DFT results

According to PBEsol, BaPbCl4 (P4/mmm) has a lowest optical phonon at the zone centre (negative if imaginary) of 32.01 cm⁻¹.